## Hg₂O₈Te₂W (C2/c)
HSE06, of the electrons alone, at long wavelengths results
birefringence: 0.318
refractive index: 1.831

## NaP₂RbZn₂ (Pmma)
r2SCAN, of the electrons alone, at long wavelengths results
birefringence: 0.806
refractive index: 2.707

## Sn₂Te₅ThTl₂ (C2/m)
r2SCAN, of the electrons alone, at long wavelengths results
birefringence: 0.381
refractive index: 3.929

## LiTlHgTe2 (I-4m2)
r2SCAN, of the electrons alone results
birefringence: 0.129
refractive index: 3.328

## Al₂SrTe₄ (I422)
r2SCAN, of the electrons alone results
birefringence: 0.283
refractive index: 2.569

## CuNaS₂TeTh (Cmcm)
r2SCAN, of the electrons alone, at long wavelengths results
birefringence: 0.575

## BiCl₆CuK₂ (R3)
r2SCAN, of the electrons alone, at long wavelengths results
birefringence: 0.108
refractive index: 1.833

## barium oxychloride (P6₃mc)
r2SCAN, of the electrons alone, at long wavelengths results
birefringence: 0.005
refractive index: 1.732

## PS₄SrTl (P2₁/m)
r2SCAN, of the electrons alone, at long wavelengths results
birefringence: 0.204
refractive index: 2.168

## P₄PdS₅ (P4₂/mnm)
r2SCAN, of the electrons alone, at long wavelengths results
birefringence: 0.203
refractive index: 2.542

## I₃LiNa₂ (Cmc2₁)
r2SCAN, of the electrons alone, at long wavelengths results
birefringence: 0.064
refractive index: 1.684

## BeBiF₇Hg₂ (P1̄)
HSE06, of the electrons alone, at long wavelengths results
birefringence: 0.252
refractive index: 1.702

## PdPtP4 (P21/c)
r2SCAN, of the electrons alone, at long wavelengths results
birefringence: 0.908
refractive index: 4.404

## tin(II) bromide iodide (P2₁/c)
r2SCAN, of the electrons alone, at long wavelengths results
birefringence: 0.180
refractive index: 2.414

## BaGeP₂S₆ (P2₁)
r2SCAN, of the electrons alone, at long wavelengths results
birefringence: 0.148
refractive index: 2.326

## PtSnZr (F4̄3m)
r2SCAN, of the electrons alone, at long wavelengths results
birefringence: 0.000
refractive index: 3.935